Simulation summary

A random alloy of Sn0.119Ge0.881O2 (P42/mnm) was studied in HSE, where its calculated electronic band gap E_g with SOC included equals 3.51 eV and its calculated band gap bowing parameter equals 1.12 eV.